{"compound": "Ta2NiAs", "space_group": "P21/m", "method": "r2SCAN", "density [g/cm³]": 13.57, "energy above competing phases [meV/atom]": 29, "cohesive energy [eV/atom]": 6.32, "states at Fermi level [per eV per atom]": 0.47}
{"compound": "hexagonal Co₅Ni", "space_group": "P6̄2m", "method": "r2SCAN", "magnetic moment [μB per atom]": 1.58}
{"compound": "triclinic Tm₇Ta₈VC₁₆", "space_group": "P1̄", "method": "r2SCAN", "shear modulus [GPa]": 176, "Young's modulus [GPa]": 421}
{"compound": "tetragonal Y₅InTe₄", "space_group": "I4/m", "method": "r2SCAN+rVV10", "magnetic moment [μB per atom]": 0.00}